DFT results

Q: What does transition-state theory on ωB97M-V//r²SCAN+rVV10 give for the reaction CF3COOH → O2CCF3* + H* (opening one of the surface's Si-O bonds) on amorphous SiO2 surface bearing 4.1 OH groups per nm² (surface cell area 1.45 nm², p = 10 Pa) (remark: r2SCAN+rVV10 missed its lab check on sticking probabilities; a lower path may exist; one patch of a glass that a learned potential made; the product can fall back, so it assumes a further step that takes 1 s; the slab has a lower form; with estimated vibrations)?
A: The log10(r_net / s⁻¹) per site at 150 °C, competing reactions neglected is -9.0, the log10(r_net / s⁻¹) per site at 250 °C, competing reactions neglected is -9.2, the log10(r_net / s⁻¹) per site at 350 °C, competing reactions neglected is -10.2 and the log10(r_net / s⁻¹) per site at 450 °C, competing reactions neglected is -10.8.

Task: estimate the transition-state theory on r²SCAN+rVV10 result for the reaction [C2H2N3]* + HfCl4 → Cl* + [C2H2N3]HfCl3 at a full inhibitor layer of 1,2,4-triazole (bound by triazole + NH2* → C2H2N3* + NH3; 3.4 per nm²) on NH2/NH-terminated amorphous Si3N4 (4.3 NH2/nm², 4.3 NH/nm²) (surface cell area 1.16 nm², p = 10 Pa) (remark: not checked against measurements; its edge-sharing tetrahedra may be unusually reactive; one patch of a glass that a learned potential made; the slab has a lower form; with estimated vibrations).
Answer: log10(r_net / s⁻¹) per site at 150 °C, competing reactions neglected -15.5, log10(r_net / s⁻¹) per site at 250 °C, competing reactions neglected -10.1 and log10(r_net / s⁻¹) per site at 350 °C, competing reactions neglected -7.4